DFT results

At the r²SCAN level, the Li_i defect in Ni3Si4 (R-3m, rhombohedral) shows a total magnetic moment of the cell with one extra Li atom relative to the pristine cell of 0.00 Bohr magnetons.

According to r²SCAN, interstitial Li in Mo8Ga41 (R-3) has a total magnetic moment of the cell with one extra Li atom relative to the pristine cell of 0.00 Bohr magnetons.